DFT results

compound  space group  case  method  remark  result
niobium metal (Nb)  Im-3m  interstitial carbon atom  DFT-PBEsol  not checked against measurements  formation energy above that of the most favorable C site 0.00 eV
bixbyite indium sesquioxide  -  complex of interstitial oxygen and a silicon atom occupying an indium lattice site, charge 0, spin 1/2, on the In site with 6 O at a mean 2.19 Å, about C1 symmetry, nucleus: Si with 4 O at 1.62 to 1.68 Å, part of the defect, 3.49 Å from the atom with the most spin  PBEsol on HSE06 geometries  this charge is never the stable one  Voronoi spin population of the atom 0.009 electrons
α-cristobalite SiO2(101) with 4.9 single silanols per nm²  -  O atom (in C4H11O3Si; bonded to C and Si) of the adsorbed product of the step O-Si(OEt)3* + H2O → O-Si(OH)(OEt)2* + EtOH (earlier: Si(OEt)4 binds at O-H and loses OEt as EtOH), coverage 0.61 per nm²  r²SCAN on r²SCAN+rVV10 geometries  the product may have lower forms  Bader effective charge of oxygen in the ground state -1.39 e; Bader charge on O in the core-hole state, including the charge of the hole -0.77 e; extra electrons in the adsorbate's Bader volumes with the core hole relative to the ground state (overestimate of charge transfer) 0.09
individual Ga atom on a free-standing 1H-MoS2 membrane with a defect cut from its upper face by removing one Mo and three S atoms bonded to it  -  -  RPBE on r²SCAN+rVV10 geometries  not checked against measurements; leaving the opening costs more  ΔE‡ for passage through the sheet from the most stable site 0.60 eV
polar orthorhombic (Pca21) HfO2 with Ce on 6.25% of the cation sites  -  (001) film at -2% biaxial strain, one quasi-random Hf30Ce2O64 cell, single domain, axis 1 the long one and 3 along the polarization as counted from fluorite  DFT-PBEsol  not checked against measurements  piezoelectric stress coefficient e33 -0.84 C/m2; piezoelectric stress coefficient e31 -0.84 C/m2; piezoelectric stress coefficient e32 -1.41 C/m2; piezoelectric stress coefficient e15 0.02 C/m2; piezoelectric stress coefficient e24 0.83 C/m2
wz-GaN with a cation-site Sc concentration of 8.33%  -  (0001) film at -2% biaxial strain, one quasi-random Ga44Sc4N48 cell  r²SCAN+rVV10  -  ECN of Ga 4.0; average bond length of Ga 1.930 Å; ECN of Sc 4.0; average bond length of Sc 2.044 Å; ECN of N 4.0; average bond length of N 1.936 Å
amorphous In-Ga-Zn-O (In:Ga:Zn = 5:1:3)  -  In atom (neighbours O at 2.11, 2.17, 2.17, 2.20 and 2.32 Å; H at 1.88 Å; nearest metal Ga at 3.11 Å; 1.88 Å from the defect) at interstitial H (charge -1; as H on metal; nearest metals In at 1.9 Å, In at 2.1 Å, Ga at 2.2 Å, Zn at 3.0 Å and Zn at 3.1 Å)  HSE06 ΔSCF on r²SCAN geometries  not checked against measurements; a learned potential made the glass; usually not the lowest form at this charge; without the cell's charged background, about 0.2 eV higher per unit of positive charge  EB(In 3d) − ⟨EB(In 3d, defect-free film)⟩ -0.19 eV
hydrogen-free a-SiOC containing 9 at.% carbon (Si42C10O64 cell)  -  one N2 molecule, at one cell's lowest site, centred 3.45 Å from the nearest atom of the undisturbed glass, closest contact N to O 3.27 Å  r²SCAN+rVV10  not checked against measurements; the glass is a bond-switching model; for the intact gas, which may also react with the glass  gas insertion energy E_ins (w.r.t. the free gas, negative for binding) -0.32 eV; zero-point vibrational energy (ZPVE) correction to the solution energy 0.02 eV
SrTiO3 (perovskite, 4 f.u. cell, 1 Ba in place of Sr)  -  (110) film at 0% biaxial strain, space group Pm, pseudocubic axes a ≤ b, single domain at 0 K and fixed strain  DFT-PBEsol  the same calculation in r2SCAN+rVV10 missed its lab check; functionals disagree over twofold along one direction; for one orientation of the dopants; the cell is polar, so this may be a frozen ferroelectric's response; omits the quantum motion that keeps real SrTiO3 non-polar  lowest principal static dielectric constant 95.7; intermediate principal static dielectric constant 208; largest eigenvalue of the static dielectric tensor 227
(100) surface of θ (C2/m) Al2O3  -  with water at a chemical potential of -1.5 eV from a free molecule's energy at 0 K, lowest termination found  r²SCAN+rVV10  not checked against measurements  surface energy 1.00 J/m²; water coverage 0 H2O per nm²
Pt (111), bare  -  tricarbonyl(trimethylenemethane)ruthenium adsorbed, 1.07 nm² cell, gas at 10 Pa  transition-state theory on rev-vdW-DF2//r²SCAN+rVV10  this method missed its lab check on desorption; its electronic state is in doubt; the adsorbed molecule has a nearly broken bond  log10 of the equilibrium fractional coverage of the molecular (non-dissociated) precursor state at 250 °C, ignoring its reactions 0.0
tetragonal lead titanium oxide  -  molybdenum atom occupying a titanium lattice site  DD-RSH-CAM  -  zero-phonon line for electron capture in charge state +2 2.35 eV; relaxation energy E_rel (electron capture, initial charge +2) 0.91 eV; mean phonon energy ħω for electron capture at q = +2 86 meV; lower bound to the Huang-Rhys S factor for electron capture at a centre in charge state +2 10.6; classical electron capture barrier for charge state +2 0.57 eV; PL band maximum ħω_max for radiative capture of a CBM electron in charge state +2 1.44 eV